First-principles data

According to transition-state theory on ωB97M-V//r2SCAN+rVV10, the reaction [C2F3O2]* + Mo(CO)6 → [C2F3O2]Mo(CO)5* + CO at a full inhibitor layer of CF3COOH (bound by CF3COOH + OH* → C2O2F3* + H2O; 3.4 per nm²) on amorphous SiO2 with 4.1 OH per nm² (1.45 nm² cell, gas at 10 Pa) (remark: not checked against measurements; an unconfirmed saddle; one patch of a glass that a learned potential made; the slab has a lower form; with estimated vibrations) has a log10 of the net rate per site in s⁻¹, ignoring competing reactions (150 °C) of -9.6, a log10 of the net rate per site in s⁻¹, ignoring competing reactions (250 °C) of -7.7 and a log10 of the net rate per site in s⁻¹, ignoring competing reactions (350 °C) of -6.4. At the transition-state theory on optB88-vdW//r2SCAN+rVV10 level, the reaction O-H* + Ru(EtCp)(NC4H4) → O-Ru(NC4H4)* + EtCpH (Ru(EtCp)(NC4H4) = (ethylcyclopentadienyl)(pyrrolyl)ruthenium) on amorphous Al2O3 with 7.2 OH per nm² (1.11 nm² cell, gas at 10 Pa) (remark: r2SCAN+rVV10 missed its lab check on sticking probabilities; a lower path may exist; an upper limit; one patch of a glass that a learned potential made; the slab has a lower form; with estimated vibrations) shows a log10 of the net rate per site in s⁻¹, ignoring competing reactions (150 °C) of -22.1, a log10 of the net rate per site in s⁻¹, ignoring competing reactions (250 °C) of -14.7, a log10 of the net rate per site in s⁻¹, ignoring competing reactions (350 °C) of -9.6 and a log10 of the net rate per site in s⁻¹, ignoring competing reactions (450 °C) of -6.6. At the transition-state theory on ωB97M-V//r2SCAN+rVV10 level, the reaction Mo(CO)6 → Mo(CO)5* + CO at a full inhibitor layer of benzotriazole (bound by benzotriazole + NH2* → C6H4N3* + NH3; 3.4 per nm²), less one molecule per cell, on non-crystalline Si3N4 with 4.3 surface NH2 and 4.3 surface NH per square nanometer (supercell area 1.16 nm², p_gas = 10 Pa) (remark: not checked against measurements; its edge-sharing tetrahedra may be unusually reactive; one patch of a glass that a learned potential made; the slab has a lower form; with estimated vibrations) shows a log10 of the net rate per site in s⁻¹, ignoring competing reactions (150 °C) of -10.9, a log10 of the net rate per site in s⁻¹, ignoring competing reactions (250 °C) of -9.0 and a log10 of the net rate per site in s⁻¹, ignoring competing reactions (350 °C) of -7.7. At the transition-state theory on optB88-vdW//r2SCAN+rVV10 level, the reaction Ru(EtCp)(dmpd) → Ru(dmpd)* + EtCp* (Ru(EtCp)(dmpd) = (2,4-dimethylpentadienyl)(ethylcyclopentadienyl)ruthenium) at a full inhibitor layer of ethanol (bound by EtOH → C2H5O* + ½ H2; 6.7 per nm²) on clean TiN(100) surface (supercell area 1.78 nm², p_gas = 10 Pa) (remark: not checked against measurements; a surface atom is drawn up, over an unknown barrier; from a constrained structure, not a true saddle; the final products' energy is unknown; with estimated vibrations) shows a log10 of the net rate per site in s⁻¹, ignoring competing reactions (150 °C) of -69.5, a log10 of the net rate per site in s⁻¹, ignoring competing reactions (250 °C) of -56.5 and a log10 of the net rate per site in s⁻¹, ignoring competing reactions (350 °C) of -47.6. According to transition-state theory on optB88-vdW//r2SCAN+rVV10, the reaction [C4H9S]* + SiH3(NiPr2) → NiPr2* + [C4H9S]SiH3 (SiH3(NiPr2) = (diisopropylamino)silane) at a full inhibitor layer of butanethiol (bound by BuSH → C4H9S* + ½ H2; 5.7 per nm²) on clean (0001) facet of Ru (supercell area 1.57 nm², p_gas = 10 Pa) (remark: not checked against measurements; from a constrained structure, not a true saddle; the final products' energy is unknown; with estimated vibrations) has a log10 of the net rate per site in s⁻¹, ignoring competing reactions (150 °C) of -75.2, a log10 of the net rate per site in s⁻¹, ignoring competing reactions (250 °C) of -61.0 and a log10 of the net rate per site in s⁻¹, ignoring competing reactions (350 °C) of -51.3. According to transition-state theory on r2SCAN+rVV10, the reaction Hf(NMe2)4 → C8H23HfN4* + H* (by C-H scission; Hf(NMe2)4 = tetrakis(dimethylamido)hafnium) at a full inhibitor layer of thiophene (bound by thiophene → C4H4S*; 2.7 per nm²), less one molecule per cell, on bare W(110) (1.48 nm² cell, gas at 10 Pa) (remark: not checked against measurements; assumes that the H is carried off; with estimated vibrations) has a log10 of the net rate per site in s⁻¹, ignoring competing reactions (150 °C) of 0.0, a log10 of the net rate per site in s⁻¹, ignoring competing reactions (250 °C) of -1.3 and a log10 of the net rate per site in s⁻¹, ignoring competing reactions (350 °C) of -2.1. At the transition-state theory on r2SCAN+rVV10 level, the reaction Mo(NtBu)2(NMe2)2 → Mo(NtBu)2(NMe2)* + NMe2* (Mo(NtBu)2(NMe2)2 = bis(tert-butylimido)bis(dimethylamido)molybdenum) at a full inhibitor layer of 3-hexyne (bound by hexyne → C6H9* + ½ H2; 3.3 per nm²), less one molecule per cell, on clean (110) facet of Mo (supercell area 1.54 nm², p_gas = 10 Pa) (remark: not checked against measurements; a product has no bond to the surface, and might desorb; from a constrained structure, not a true saddle; with estimated vibrations) shows a log10 of the net rate per site in s⁻¹, ignoring competing reactions (150 °C) of -27.4, a log10 of the net rate per site in s⁻¹, ignoring competing reactions (250 °C) of -23.6 and a log10 of the net rate per site in s⁻¹, ignoring competing reactions (350 °C) of -20.9. According to transition-state theory on optB88-vdW//r2SCAN+rVV10, the reaction C5H7O2* + H* → Hacac at a full inhibitor layer of acetylacetone (enol) (bound by Hacac + OH* → C5H7O2* + H2O; 3.3 per nm²) on a-HfO2 (6.7 OH/nm²) (A = 1.19 nm² per cell) (remark: r2SCAN+rVV10 missed its lab check on layers' densities and losses; one patch of a glass that a learned potential made; the loss may only thin the layer) has a log10 of the net rate per site in s⁻¹, ignoring competing reactions (150 °C) of -10.2, a log10 of the net rate per site in s⁻¹, ignoring competing reactions (250 °C) of -4.5, a log10 of the net rate per site in s⁻¹, ignoring competing reactions (350 °C) of -0.7 and a log10 of the net rate per site in s⁻¹, ignoring competing reactions (450 °C) of 2.0.